amorphous In-Ga-Zn oxide (In:Ga:Zn = 3:2:1), In atom (bonded to 6 O at 2.10 to 2.37 Å), defect-free, quenched sample 3 by r²SCAN (remark: such values missed their lab check, which had only other elements; a learned potential made the glass) => quadrupole coupling C_Q of ¹¹⁵In 150 MHz, field-gradient asymmetry η 0.68
amorphous In-Ga oxide (In:Ga = 2:1), In atom (bonded to 6 O at 2.06 to 2.64 Å), defect-free, quenched sample 7 by r²SCAN (remark: such values missed their lab check, which had only other elements; a learned potential made the glass) => quadrupole coupling C_Q of ¹¹⁵In 238 MHz, field-gradient asymmetry η 0.59